Task: estimate the DFT-r2SCAN result for ZnBe2N2 in No. 166.
Answer: ρ 4.17 g/cm^3, formation energy ΔE_cp relative to the most competing phases 112 meV per atom and E_coh 4.44 eV/atom

Q: What does r2SCAN+DMFT at 600 K with a fixed double counting, paramagnetic give for YMn2Si2C in No. 123 (double counting: fixed, bands: r2scan, kelvin: 600)?
A: The PM-state E_gap (DMFT) is 0.0 eV, the DMFT local moment m_loc on long timescales is 0.55 Bohr magnetons and the instantaneous on-site magnetic moment m_inst (DMFT) is 1.94 Bohr magnetons.

Task: estimate the DFT-r2SCAN result for La2NiCoO6 in No. 148.
Answer: maximum magnetic moment on an individual atom 1.44 Bohr magnetons, magnetization 0.31 T and energy of the lowest non-ferromagnetic order relative to the ferromagnetic state 45 meV per magnetic atom

Q: What does r2SCANh give for BaTiS3 in No. 14?
A: The net spin moment is 0.00 μB/atom.

Task: estimate the DFT-r2SCAN result for Sr2FeTi2N5 in Immm.
Answer: shear modulus 84 GPa and modulus of elasticity in tension 215 GPa

Q: What does the RPA on the bulk modulus (on r2SCAN's orbitals) give for ThGaSi in P-4m2?
A: The RPA bulk modulus is 113 GPa.

Task: estimate the DFT-r2SCAN result for CoPdGe in P4/nmm.
Answer: ρ 9.65 g/cm^3, formation energy ΔE_cp relative to the most competing phases 73 meV per atom, E_coh 4.46 eV/atom and N(E_F) 0.40 per eV per atom

Task: estimate the DFT-HSE06 result for Al3BC3 in Pnma.
Answer: theoretical min. direct gap 2.65 eV

Task: estimate the DFT-r2SCAN result for the (100) surface plane of TaFe2 in No. 227.
Answer: surface energy σ 3.04 J m-2

Task: estimate the DFT-r2SCAN result for PbMg2O4 in No. 227.
Answer: ρ 6.37 g/cm^3, formation energy ΔE_cp relative to the most competing phases -1 meV per atom and E_coh 4.64 eV/atom

Task: estimate the DFT-r2SCAN result for SrLaCrRuO6 in No. 4.
Answer: E_f -2.61 eV/atom

Q: What does DFT-HSE06 give for Cu2GeSb2S6 in No. 111?
A: The theoretical min. direct gap is 1.74 eV and the theoretical band gap with SOC is 1.69 eV.